[HSE06] S6 Sn3 Te2 W1 in P3m1, #156 (remark: doubtful: it includes the strain energy of another functional's geometry): ΔH_f = -0.1 eV per atom
[WC] Ba2Bi2S5 in C2/m (remark: doubtful: it includes the strain energy of another functional's geometry): ΔH_f = -1.1 eV per atom
[HSE06] potassium zirconium tantalum oxide K₂ZrTaO₆ in Fm3̄m, #225: ΔH_f = -2.6 eV per atom
[r²SCAN] AgCuAu₂ intermetallic in Pmm2, #25: ΔH_f = 0.0 eV per atom
[N12] cobalt gold phosphide CoAuP in P4/nmm, #129 (remark: doubtful: it relaxed to a cell whose proportions differ from the given one's by over 8%): ΔH_f = -0.3 eV per atom
[mBEEF] Y3PdCd2 in P4/mmm: ΔH_f = -0.6 eV per atom
[PBEsol] Ir₃Ga intermetallic in Cmmm, #65: ΔH_f = -0.1 eV per atom
[PBEsol] lead cadmium tin telluride Pb₂CdSnTe₄ in R3m, #160: ΔH_f = -0.3 eV per atom
[PET-OMAD-S (machine-learned potential)] zirconium titanium hafnium nitride ZrTi₄HfN₆ in P3m1, #156: ΔH_f = -1.9 eV per atom
[PET-OMat-S (machine-learned potential)] Ba2 S4 Si1 in P2₁/m, #11: ΔH_f = -1.6 eV per atom
[PBEsol] barium copper gold fluoride BaCuAuF₆ in C2, #5: ΔH_f = -2.1 eV per atom
[SevenNet-0 (machine-learned potential)] CoNi₂Ga₃ intermetallic in P4/mmm, #123: ΔH_f = -0.4 eV per atom
[optB88-vdW] magnesium cadmium telluride Mg₂CdTe₃ in Cmc2₁, #36: ΔH_f = -0.8 eV per atom
[LDA] zirconium titanium aluminum boride ZrTi₂AlB in P4/mmm, #123: ΔH_f = -0.4 eV per atom
[rev-vdW-DF2] Cs1 Se3 Si1 in P1̄, #2 (remark: doubtful: it includes the strain energy of another functional's geometry): ΔH_f = -0.7 eV per atom
[SevenNet-l3i5 (machine-learned potential)] molybdenum silicide MoSi₂ in P4/mmm, #123: ΔH_f = -0.3 eV per atom [experiment: MoSi2 (I4/mmm): formation enthalpy -131.9 kJ/mol (298 K)]